Calculated properties

| Compound | Symmetry | Theory | Result |
|---|---|---|---|
| AgAu$_3$Ba | Cmcm, orthorhombic | DFT-r2SCAN | computed band gap with spin-orbit coupling 0.00 eV |
| Ca2Au4Zn3Sn | P-4m2 | DFT-r2SCAN | interband ε2 (0.5 eV) 95; interband ε2 (0.75 eV) 63; interband ε2 (1 eV) 49; interband ε2 (1.25 eV) 38; interband ε2 (1.5 eV) 27; interband ε2 (2 eV) 16 |
| AsTe$_4$V | C2/m, monoclinic | r²SCAN+rVV10 | bulk modulus 31 GPa |
| O$_{56}$P$_{16}$Ta$_7$ | P$\bar{1}$, triclinic | DFT-r2SCAN | magnetisation 0.032 T; spin polarisation at Fermi level 100 % |
| TlPt2S3 | P-3m1 | r²SCAN shifted to the HSE06 gap | refractive index at 589 nm (across c) 4.75; refractive index at 589 nm (along c) 3.16 |
| Ce$_4$Mn$_4$O$_{11}$ | Pm, monoclinic | r²SCAN+U shifted to the HSE06 gap | computed onset above band gap 0.28 eV; onset of direct absorption at 10 per μm 2.61 eV; direct absorption at 589 nm 0.93 per μm; efficiency of an ideal solar cell 0.5 μm thick by direct absorption 19.1 % |
| Ca2Mg2Zn | R-3m | DFT-r2SCAN | interband ε2 (0.5 eV) 60; interband ε2 (0.75 eV) 50; interband ε2 (1 eV) 52; interband ε2 (1.25 eV) 29; interband ε2 (1.5 eV) 14; interband ε2 (2 eV) 9.0 |
| AmB$_4$O$_7$ | Pmn2$_1$, orthorhombic | DFT-r2SCAN | mean Bader charge (Am) 1.64 e; mean Bader charge (B) 2.44 e; mean Bader charge (O) -1.63 e |